Simulation summary

| Compound | Symmetry | Theory | Average volume per atom [A^3/atom] |
|---|---|---|---|
| CsZnPS4 | I-4 | r2SCAN+rVV10 | 26.8 |